Simulation summary

With ωB97M-V/SMD//B3LYP-D4, we obtain for the first transition state in the aqueous cleavage of the Sn-N bond of SnF3-NHSn(OH)3 (a cluster model of the oxidised surface of a nitride of Sn) by F⁻ (3 further explicit waters, etchant at 1 mol/L, a path on which the metal first binds the new group; at this point: Sn-F forms) a WBI(Sn–N_leaving) of 0.57, an IAO atomic charge at the Sn centre of 2.05 e, an IAO charge on the leaving N of -0.94 e and a forming-bond Sn–F Wiberg index of 0.06.